Relaxed structures from a DFT study of interstitial C at the coincidence interface of C54 TiSi2(001) with N-terminated wurtzite AlN(000-1)

They can include metastable forms and reference structures, such as a clean host or a free molecule. Learned potentials proposed many of the starting structures, and made any amorphous part.

A slab (Al36N36Si54Ti27, net moment 5 μB), relaxed in r2SCAN with the first 30 atoms held:
153
Lattice="9.5153 0 0 4.7153 8.2648 0 0 0 36.82" pbc="T T F"
N 11.582 5.033 13.535
N 3.676 2.253 13.556
N 5.257 5.02 13.551
N 8.428 5.037 13.63
N 9.986 7.765 13.648
N 6.824 7.767 13.685
N 6.841 2.275 13.767
N 10.032 2.282 13.76
N 13.161 7.754 13.779
Al 3.707 0.455 14.214
Al 2.186 3.245 14.186
Al 5.184 3.232 14.203
Al 3.673 5.826 14.19
Al 6.824 5.908 14.205
Al 10.04 5.924 14.163
Al 0.548 0.425 14.349
Al 6.831 0.414 14.312
Al 8.44 3.239 14.296
Si 3.765 4.089 16.39
Si 3.748 1.201 16.672
Si 6.241 5.48 16.676
Si 10.752 5.456 16.682
Si 6.358 0.007 16.789
Ti 6.246 2.646 16.754
Ti 10.914 2.659 16.809
Si 8.569 3.918 16.786
Ti 8.534 6.824 16.816
Ti 13.298 6.858 16.801
Si 6.066 8.249 16.817
Si 8.641 1.272 16.925
N 3.696 0.432 6.529
N 8.441 3.187 6.501
N 3.669 5.942 6.546
N 0.526 0.437 6.556
N 6.869 0.432 6.555
N 2.096 3.186 6.564
N 5.265 3.187 6.576
N 6.841 5.941 6.559
N 10.013 5.938 6.578
Al 3.642 2.225 6.866
Al 6.912 2.297 6.881
Al 10.008 2.321 6.859
Al 8.395 4.972 6.864
Al 11.655 5.005 6.869
Al 5.234 5.071 6.87
Al 13.173 7.72 6.882
Al 6.877 7.773 6.862
Al 9.947 7.809 6.882
N 6.842 2.248 8.829
N 10.021 2.239 8.833
N 3.698 2.281 8.842
N 5.267 4.997 8.842
N 8.436 5.028 8.835
N 11.573 5.024 8.845
N 6.791 7.783 8.83
N 10.029 7.77 8.83
N 13.168 7.815 8.829
Al 3.69 0.428 9.231
Al 3.666 5.951 9.218
Al 0.517 0.438 9.348
Al 6.874 0.435 9.345
Al 2.085 3.178 9.252
Al 5.274 3.177 9.317
Al 8.442 3.177 9.264
Al 6.841 5.947 9.271
Al 10.006 5.944 9.311
N 3.693 0.416 11.196
N 2.082 3.177 11.205
N 5.286 3.175 11.235
N 3.671 5.964 11.188
N 6.847 5.952 11.211
N 10.001 5.952 11.223
N 0.515 0.435 11.294
N 6.877 0.437 11.29
N 8.438 3.177 11.253
Al 11.599 5.026 11.629
Al 3.679 2.254 11.653
Al 5.259 5.029 11.65
Al 8.423 5.027 11.694
Al 6.833 7.773 11.733
Al 9.986 7.777 11.714
Al 6.856 2.273 11.764
Al 10.032 2.275 11.756
Al 13.173 7.762 11.775
Si 4.94 3.345 18.823
Ti 12.134 4.732 18.785
Ti 5.008 0.599 18.877
Si 2.696 2 18.878
Si 7.398 1.991 18.924
Si 9.736 3.335 18.929
Ti 7.373 4.737 18.89
Si 5.033 6.122 18.873
Si 9.794 6.127 18.89
Si 7.313 7.479 18.908
Si 12.085 7.472 18.921
Ti 9.78 0.597 19.026
Ti 2.631 0.61 21.035
Si 5.048 2.014 21.014
Si 7.345 3.345 21.044
Si 2.582 3.356 21.004
Ti 5.003 4.72 21.017
Ti 9.748 4.745 21.043
Si 7.4 6.128 21.042
Si 12.167 6.094 21.011
Si 9.706 7.479 21.034
Ti 7.401 0.594 21.051
Si 9.797 2.012 21.085
Si 4.957 7.433 21.072
Si 3.775 5.401 23.15
Si 1.426 1.266 23.185
Si 6.171 1.274 23.164
Ti 3.815 2.673 23.162
Ti 8.571 2.681 23.18
Si 6.21 4.061 23.174
Si 10.977 4.063 23.165
Si 8.531 5.421 23.166
Ti 6.177 6.794 23.187
Ti 10.939 6.795 23.16
Si 8.58 8.196 23.16
Si 13.342 8.192 23.162
Si 3.791 1.247 25.292
Si 8.572 1.263 25.273
Ti 6.172 2.656 25.307
Ti 10.959 2.666 25.299
Si 3.825 4.075 25.314
Si 8.562 4.095 25.289
Si 6.155 5.398 25.32
Si 10.91 5.396 25.305
Ti 8.53 6.811 25.3
Ti 13.324 6.797 25.274
Si 6.216 8.202 25.336
Si 10.948 8.186 25.29
Ti 9.752 0.643 27.437
Si 7.48 1.997 27.421
Si 9.626 3.357 27.415
Si 4.99 6.114 27.377
Si 9.718 6.127 27.394
Si 12.12 7.43 27.407
Ti 5.11 0.658 27.461
Si 2.697 1.9 27.498
Si 4.859 3.3 27.484
Ti 12.082 4.644 27.501
Ti 7.347 4.698 27.497
Si 7.414 7.654 27.588
Si 10.755 2.511 29.295
Si 6.254 2.68 29.387
Si 5.153 7.397 29.419
Ti 7.527 0.511 29.482
Ti 9.743 4.803 29.503
Ti 5.056 4.873 29.521
Si 7.46 6.247 29.534
Si 12.17 6.165 29.527
Si 9.87 7.337 29.487

A slab (Al36CN36Si54Ti27, net moment 5 μB), relaxed in r2SCAN with the first 30 atoms held:
154
Lattice="9.5153 0 0 4.7153 8.2648 0 0 0 36.82" pbc="T T F"
N 11.582 5.033 13.535
N 3.676 2.253 13.556
N 5.257 5.02 13.551
N 8.428 5.037 13.63
N 9.986 7.765 13.648
N 6.824 7.767 13.685
N 6.841 2.275 13.767
N 10.032 2.282 13.76
N 13.161 7.754 13.779
Al 3.707 0.455 14.214
Al 2.186 3.245 14.186
Al 5.184 3.232 14.203
Al 3.673 5.826 14.19
Al 6.824 5.908 14.205
Al 10.04 5.924 14.163
Al 0.548 0.425 14.349
Al 6.831 0.414 14.312
Al 8.44 3.239 14.296
Si 3.765 4.089 16.39
Si 3.748 1.201 16.672
Si 6.241 5.48 16.676
Si 10.752 5.456 16.682
Si 6.358 0.007 16.789
Ti 6.246 2.646 16.754
Ti 10.914 2.659 16.809
Si 8.569 3.918 16.786
Ti 8.534 6.824 16.816
Ti 13.298 6.858 16.801
Si 6.066 8.249 16.817
Si 8.641 1.272 16.925
N 3.696 0.432 6.529
N 8.441 3.187 6.5
N 3.669 5.942 6.546
N 0.526 0.437 6.556
N 6.869 0.432 6.555
N 2.096 3.186 6.564
N 5.265 3.187 6.576
N 6.841 5.942 6.559
N 10.013 5.938 6.578
Al 3.642 2.225 6.866
Al 6.913 2.297 6.881
Al 10.008 2.322 6.859
Al 8.395 4.972 6.864
Al 11.655 5.005 6.869
Al 5.234 5.071 6.87
Al 13.173 7.72 6.882
Al 6.878 7.773 6.862
Al 9.947 7.809 6.882
N 6.842 2.248 8.829
N 10.021 2.239 8.833
N 3.698 2.281 8.842
N 5.267 4.997 8.842
N 8.436 5.028 8.835
N 11.573 5.024 8.845
N 6.79 7.783 8.83
N 10.029 7.77 8.83
N 13.168 7.815 8.829
Al 3.69 0.428 9.231
Al 3.665 5.951 9.218
Al 0.517 0.438 9.348
Al 6.874 0.435 9.345
Al 2.085 3.178 9.252
Al 5.274 3.177 9.317
Al 8.442 3.177 9.264
Al 6.841 5.947 9.271
Al 10.006 5.944 9.311
N 3.693 0.416 11.196
N 2.082 3.177 11.205
N 5.286 3.175 11.235
N 3.671 5.964 11.188
N 6.847 5.952 11.211
N 10.001 5.952 11.223
N 0.515 0.435 11.294
N 6.877 0.437 11.29
N 8.438 3.177 11.253
Al 5.259 5.029 11.65
Al 11.599 5.026 11.628
Al 3.679 2.254 11.653
Al 8.423 5.027 11.694
Al 6.833 7.773 11.733
Al 9.986 7.777 11.714
Al 6.856 2.273 11.764
Al 10.032 2.275 11.756
Al 13.173 7.762 11.775
Si 4.941 3.346 18.819
Ti 12.134 4.733 18.782
Ti 5.009 0.599 18.872
Si 2.697 1.998 18.876
Si 7.398 1.991 18.925
Si 9.737 3.336 18.931
Ti 7.374 4.736 18.891
Si 5.033 6.122 18.872
Si 9.792 6.126 18.89
Si 7.312 7.48 18.909
Si 12.085 7.474 18.919
Ti 9.779 0.597 19.026
Ti 2.628 0.611 21.035
Si 5.048 2.014 21.004
Si 7.344 3.342 21.046
Si 2.582 3.355 20.999
Ti 5.004 4.72 21.016
Ti 9.747 4.744 21.045
Si 7.402 6.13 21.041
Si 12.165 6.092 21.004
Si 9.707 7.482 21.026
Ti 7.403 0.593 21.052
Si 9.793 2.013 21.086
Si 4.953 7.435 21.074
Ti 3.823 2.672 23.141
Si 3.772 5.407 23.145
Ti 10.936 6.785 23.142
Si 1.422 1.274 23.187
Si 6.159 1.278 23.155
Ti 8.567 2.686 23.183
Si 10.988 4.048 23.167
Si 6.223 4.084 23.189
Si 8.517 5.416 23.176
Ti 6.177 6.79 23.179
Si 8.578 8.178 23.151
Si 13.344 8.189 23.165
Si 3.811 1.251 25.252
Si 8.57 1.267 25.286
Ti 6.169 2.675 25.306
Ti 10.95 2.661 25.345
Si 3.822 4.09 25.274
Si 8.549 4.086 25.343
Si 10.881 5.407 25.295
Ti 8.562 6.806 25.329
Ti 13.338 6.79 25.295
Si 6.219 8.183 25.303
Si 10.975 8.178 25.27
Si 6.135 5.404 25.374
Ti 5.084 0.633 27.419
Ti 9.813 0.626 27.43
Si 2.777 1.85 27.434
Si 7.352 1.954 27.369
Si 4.91 3.523 27.435
Ti 12.049 4.607 27.447
Si 12.186 7.418 27.405
Si 9.629 3.354 27.473
Si 9.811 6.189 27.486
Si 7.295 7.507 27.493
Ti 7.398 4.75 27.625
Si 4.933 6.133 27.592
C 6.41 1.377 29.034
Si 1.437 2.442 29.269
Si 5.897 3.164 29.549
Si 8.39 6.653 29.486
Si 13.524 7.729 29.502
Ti 8.399 2.091 29.559
Ti 10.109 4.748 29.599
Ti 10.88 7.602 29.569
Si 12.55 5.621 29.739
Si 7.661 4.478 30.326

A slab (Al36CN36Si54Ti27, net moment 5.6 μB), relaxed in r2SCAN with the first 30 atoms held:
154
Lattice="9.5153 0 0 4.7153 8.2648 0 0 0 36.82" pbc="T T F"
N 11.582 5.033 13.535
N 3.676 2.253 13.556
N 5.257 5.02 13.551
N 8.428 5.037 13.63
N 9.986 7.765 13.648
N 6.824 7.767 13.685
N 6.841 2.275 13.767
N 10.032 2.282 13.76
N 13.161 7.754 13.779
Al 3.707 0.455 14.214
Al 2.186 3.245 14.186
Al 5.184 3.232 14.203
Al 3.673 5.826 14.19
Al 6.824 5.908 14.205
Al 10.04 5.924 14.163
Al 0.548 0.425 14.349
Al 6.831 0.414 14.312
Al 8.44 3.239 14.296
Si 3.765 4.089 16.39
Si 3.748 1.201 16.672
Si 6.241 5.48 16.676
Si 10.752 5.456 16.682
Si 6.358 0.007 16.789
Ti 6.246 2.646 16.754
Ti 10.914 2.659 16.809
Si 8.569 3.918 16.786
Ti 8.534 6.824 16.816
Ti 13.298 6.858 16.801
Si 6.066 8.249 16.817
Si 8.641 1.272 16.925
N 3.696 0.432 6.529
N 8.441 3.187 6.5
N 3.669 5.942 6.546
N 0.527 0.437 6.556
N 6.869 0.432 6.555
N 2.096 3.186 6.564
N 5.265 3.187 6.576
N 6.841 5.941 6.559
N 10.013 5.938 6.577
Al 3.643 2.224 6.866
Al 6.912 2.297 6.88
Al 10.007 2.321 6.86
Al 8.393 4.972 6.863
Al 11.655 5.006 6.869
Al 5.235 5.072 6.87
Al 13.173 7.72 6.882
Al 6.877 7.771 6.861
Al 9.947 7.809 6.881
N 6.842 2.248 8.829
N 10.022 2.239 8.833
N 3.697 2.281 8.841
N 5.266 4.997 8.842
N 8.437 5.027 8.835
N 11.573 5.024 8.845
N 6.791 7.784 8.83
N 10.029 7.77 8.83
N 13.168 7.815 8.829
Al 3.69 0.428 9.231
Al 3.666 5.951 9.218
Al 0.517 0.438 9.348
Al 6.874 0.435 9.345
Al 2.084 3.178 9.255
Al 5.274 3.177 9.316
Al 8.442 3.177 9.264
Al 6.841 5.947 9.268
Al 10.006 5.943 9.311
N 3.693 0.417 11.196
N 2.082 3.177 11.206
N 5.285 3.175 11.234
N 3.671 5.964 11.188
N 6.847 5.952 11.211
N 10.001 5.952 11.223
N 0.515 0.435 11.294
N 6.877 0.437 11.29
N 8.438 3.177 11.253
Al 5.259 5.029 11.65
Al 11.599 5.026 11.629
Al 3.679 2.254 11.653
Al 8.423 5.027 11.693
Al 6.833 7.773 11.733
Al 9.986 7.777 11.714
Al 6.856 2.273 11.764
Al 10.032 2.274 11.757
Al 13.174 7.762 11.775
Si 4.942 3.348 18.817
Ti 12.134 4.734 18.782
Ti 5.009 0.6 18.872
Si 2.696 1.998 18.875
Si 7.398 1.991 18.927
Si 9.738 3.334 18.928
Ti 7.374 4.737 18.892
Si 5.034 6.126 18.874
Si 9.793 6.129 18.887
Si 7.313 7.48 18.91
Si 12.084 7.475 18.92
Ti 9.78 0.597 19.03
Ti 2.628 0.613 21.036
Si 5.049 2.016 21.001
Si 2.582 3.357 20.993
Ti 5.005 4.719 21.014
Ti 9.747 4.746 21.036
Si 7.396 6.13 21.046
Si 12.171 6.094 21.005
Si 9.706 7.481 21.023
Ti 7.407 0.593 21.055
Si 9.796 2.016 21.09
Si 7.345 3.346 21.052
Si 4.954 7.433 21.087
Ti 3.817 2.673 23.134
Si 10.98 4.048 23.149
Ti 10.939 6.794 23.139
Si 8.581 8.191 23.142
Si 1.414 1.263 23.195
Si 6.161 1.287 23.156
Ti 8.565 2.669 23.193
Si 6.216 4.077 23.191
Si 3.783 5.404 23.152
Si 8.528 5.411 23.162
Ti 6.183 6.8 23.203
Si 13.345 8.193 23.187
Si 3.789 1.247 25.248
Si 10.968 8.187 25.243
Si 8.586 1.281 25.342
Ti 6.189 2.658 25.326
Ti 10.986 2.677 25.316
Si 3.873 4.073 25.278
Si 8.551 4.079 25.304
Si 10.914 5.402 25.253
Ti 8.531 6.809 25.28
Ti 13.334 6.783 25.304
Si 6.141 5.416 25.38
Si 6.2 8.196 25.375
Ti 5.072 0.635 27.364
Si 2.807 1.948 27.437
Si 9.696 3.381 27.401
Ti 12.064 4.655 27.415
Si 9.761 6.163 27.36
Si 12.119 7.434 27.392
Ti 9.794 0.671 27.533
Si 7.398 1.931 27.479
Si 4.952 3.425 27.517
Ti 7.407 4.684 27.538
Si 4.878 5.982 27.575
Si 7.42 7.593 27.552
Si 1.615 2.793 29.28
Si 12.343 6.147 29.45
Si 9.366 7.484 29.404
Ti 7.041 0.407 29.524
Si 6.308 3.083 29.514
Ti 9.775 4.96 29.52
Ti 8.696 2.54 29.598
Si 4.961 7.377 29.569
Si 7.215 6.243 29.663
C 7.675 4.444 29.798
